Calculations on the reaction Ru(EtCp)(dmpd)* → Ru(dmpd)* + (EtCp)* on Ru(0001) (dmpd: 2,4-dimethylpentadienyl) with RPBE//rev-vdW-DF2 (remark: a lower path, on which other bonds change too, may exist; DFT didn't follow the whole path; the saddle is mainly another motion than the bond's breaking) yield an energy of the transition state relative to the gas-phase reactant of 1.80 eV.